Computed values

With r²SCAN, we obtain for BaSrGe2 (Pmc21) a 400–700 nm absorption cross section per volume of a sphere in water in the small-particle limit of 11 μm²/μm³ and a 700–1350 nm absorption cross section per volume of a sphere in water in the small-particle limit of 4.3 μm²/μm³.